Simulation summary

When VTe2 in P-6m2 is calculated with r²SCAN+rVV10, the enthalpy of formation is -0.40 eV/atom.
We ran r2SCAN on YFeB2O6 in R-3 (remark: not the ground state) and found that its lowest optical phonon frequency at Γ (imaginary shown as negative) is 139.0 cm-1.
When ordered PbSi0.5Ge1.5 in P3m1 is calculated with MS0, the average volume per atom is 27.9 Å³ per atom.
We ran vdW-DF3-opt1 on PtSeTe in C2/m (under +0.75% shear between [010] and [001]) and found that its N(E) within ~0.2 eV of E_F is 0.382 states/eV per atom.